Simulation summary

When Ba₇Sr₈SbO₂(O₂)₁₅ (space group No. 1) is calculated with r2SCAN0 (remark: the magnetic order is undecided), the largest site-resolved magnetic moment is 0.84 μB and the magnetization is 0.02 T.

When La2MgNbO6 (space group P21/c) is calculated with r2SCAN (remark: the magnetic order is undecided), the largest site-resolved magnetic moment is 0.39 μB, the magnetization is 0.09 T and the E(lowest non-FM order) − E(FM) is 0.0 meV per magnetic atom.

When Ba₅Ca₄Y₄Mn₄O₂₁ (space group No. 87) is calculated with r2SCAN+U, the largest site-resolved magnetic moment is 3.19 μB, the magnetization is 0.00 T and the E(lowest non-FM order) − E(FM) is -7.3 meV per magnetic atom.

We ran r2SCAN on La5Ge6 (space group Cmmm) (remark: the magnetic order is undecided) and found that its largest site-resolved magnetic moment is 0.06 μB, its magnetization is 0.03 T, its Fermi-level spin polarization magnitude is 12 % and its E(lowest non-FM order) − E(FM) is 1 meV per magnetic atom.

We ran HSE06 on double perovskite Sr₂MnTeO₆ (space group No. 14) and found that its largest site-resolved magnetic moment is 4.22 μB, its magnetization is 0.00 T and its E(lowest non-FM order) − E(FM) is -20 meV per magnetic atom.

When MnPt4 (space group I4/m) is calculated with r2SCAN, the largest site-resolved magnetic moment is 4.07 μB, the magnetization is 0.00 T, the Fermi-level spin polarization magnitude is 0.00 % and the E(lowest non-FM order) − E(FM) is -74 meV per magnetic atom.

We ran HSE06 on NiSnO₃ (space group No. 148) and found that its largest site-resolved magnetic moment is 1.72 μB, its magnetization is 0.00 T and its E(lowest non-FM order) − E(FM) is -2 meV per magnetic atom.

When Fe3In3Si2 (space group P-1) is calculated with r2SCAN, the largest site-resolved magnetic moment is 2.32 μB, the magnetization is 0.00 T, the Fermi-level spin polarization magnitude is 0.00 % and the E(lowest non-FM order) − E(FM) is -63 meV per magnetic atom.

When CaLaBi (space group No. 139) is calculated with r2SCAN, the largest site-resolved magnetic moment is 0.10 μB, the magnetization is 0.00 T, the Fermi-level spin polarization magnitude is 0.00 % and the E(lowest non-FM order) − E(FM) is -23 meV per magnetic atom.

When La3ZnSi3 (space group Imm2) is calculated with r2SCAN, the largest site-resolved magnetic moment is 0.20 μB, the magnetization is 0.00 T, the Fermi-level spin polarization magnitude is 0.00 % and the E(lowest non-FM order) − E(FM) is -5 meV per magnetic atom.

We ran r2SCAN on Mg₃₆CoIr₁₇ (space group No. 123) and found that its largest site-resolved magnetic moment is 1.49 μB, its magnetization is 0.00 T, its Fermi-level spin polarization magnitude is 0.00 % and its E(lowest non-FM order) − E(FM) is -129 meV per magnetic atom.

We ran r2SCAN on Ba₂₄Sr₁₁TiO₃₆ (space group No. 1) (remark: the magnetic order is undecided) and found that its largest site-resolved magnetic moment is 0.49 μB, its magnetization is 0.01 T, its Fermi-level spin polarization magnitude is 9 % and its E(lowest non-FM order) − E(FM) is 3 meV per magnetic atom.

We ran r2SCAN on TiGe₁₅Te₈Se₈ (space group No. 1) (remark: the magnetic order is undecided) and found that its largest site-resolved magnetic moment is 1.45 μB, its magnetization is 0.03 T and its E(lowest non-FM order) − E(FM) is 0.0 meV per magnetic atom.

When TiNb4S8 (space group P63/mmc) is calculated with r2SCAN, the largest site-resolved magnetic moment is 0.39 μB, the magnetization is 0.01 T, the Fermi-level spin polarization magnitude is 67 % and the E(lowest non-FM order) − E(FM) is 15 meV per magnetic atom.

When LiVP₄O₁₂·6H₂O (space group No. 15) is calculated with r2SCAN+rVV10 (remark: the magnetic order is undecided), the largest site-resolved magnetic moment is 1.56 μB, the magnetization is 0.07 T and the E(lowest non-FM order) − E(FM) is 0.0 meV per magnetic atom.

When CuV16Si7O56 (space group R-3) is calculated with r2SCAN (remark: the magnetic order is undecided), the largest site-resolved magnetic moment is 1.05 μB, the magnetization is 0.01 T, the Fermi-level spin polarization magnitude is 46 % and the E(lowest non-FM order) − E(FM) is 2 meV per magnetic atom.